We ran r2SCAN on ZrTi2Cu (space group P4/mmm, tetragonal) and found that its bandwidth of hyperbolic dispersion is 0.00 eV and its mean imaginary part of the interband dielectric function from 800 to 2500 nm is 54. When Rh5Zn4Si (space group P4/mmm, tetragonal) is calculated with r2SCAN, the bandwidth of hyperbolic dispersion is 0.00 eV and the mean imaginary part of the interband dielectric function from 800 to 2500 nm is 28. We ran r2SCAN on Mg5Pt6Zn (space group Cmmm, orthorhombic) and found that its bandwidth of hyperbolic dispersion is 0.00 eV and its mean imaginary part of the interband dielectric function from 800 to 2500 nm is 16. When Ag6Al5 (space group P-1, triclinic) is calculated with r2SCAN, the bandwidth of hyperbolic dispersion is 0.00 eV and the mean imaginary part of the interband dielectric function from 800 to 2500 nm is 60.